Simulation summary

Calculations on Si diffusing by the vacancy mechanism in Nb$_4$N$_3$ (I4/mmm) (on the Nb sublattice, in a pair with one Nb vacancy) with RPBE on r2SCAN geometries (remark: not checked against measurements) yield a solute-vacancy binding energy (positive if they attract) of 0.69 eV.

Calculations on V_O near the SiO$_2$/Si(111) interface (3.3 Å into the amorphous SiO$_2$ from interface 1, site bonded to 2 Si, E$_F$ at the VBM of Si, vs. O$_2$ molecules) with HISS (remark: one site in one model; not checked against measurements) yield a formation energy (charge 0) of 5.31 eV.